First-principles data

Compound, Case, Method, Remark, s-like net spin within the atom's PAW radius [electrons], p-electron spin moment of the atom within its PAW sphere [electrons], d-projected spin population within the atomic PAW sphere [electrons]
amorphous InGaZnO4 (cooled at 270 K/ps), "In atom (neighbours O at 2.02, 2.03, 2.08, 2.29 and 2.44 Å; nearest metal In at 3.17 Å; 4.91 Å from the defect) at an O vacancy (charge +1; the missing O was bonded to 2 In, 1 Ga and 1 Zn; nearest metals In at 1.9 Å, Zn at 2.3 Å, In at 2.8 Å, Ga at 3.3 Å and Ga at 3.4 Å)", HSE06 on r2SCAN geometries, a learned potential made the glass; it may ionize in a larger cell; this form is never the stable one in HSE06, 0.005, 0.002, 0.000